Calculated properties

| Compound | Symmetry | Functional | Cell volume per atom [Å^3/atom] |
|---|---|---|---|
| TiVGe4 | F222 | MACE-MPA-0 (machine-learned potential) | 15.4 |
| rhombohedral MoTiNH | R3m | GGA-PBE | 9.4 |
| rhombohedral GaAlS3 | R3c | PET-OMat-S (machine-learned potential) | 18.1 |
| trigonal Y3C2Br | P-3m1 | DFT-LDA | 18.3 |